- hexagonal AuPd in #187: RPA@r2SCAN (remark: doubtful: it includes the strain energy of another functional's geometry) ΔH_f -0.05 eV/atom
- tetragonal Ta₄ZrRh in #123: r2SCAN+SOC ΔH_f -0.10 eV/atom